Calculated properties

KAg₂NpCl₈ (P1̄); r2SCAN+U; electrons per atom (filled shells, K 3p) 6.0; band centre from the valence band top (filled shells, K 3p) -12.45 eV; electrons per atom (filled shells, Ag 4d) 9.7; band centre from the valence band top (filled shells, Ag 4d) -2.59 eV; electrons per atom (filled shells, Np 6d) 2.1; electrons per atom (filled shells, Np 5f) 3.8
BaAgGa2Si (Imm2); r2SCAN meta-GGA; electrons per atom (filled shells, Ga 4p) 2.4; band centre from the Fermi level (filled shells, Ga 4p) -3.17 eV; electrons per atom (filled shells, Si 3p) 3.2; band centre from the Fermi level (filled shells, Si 3p) -2.85 eV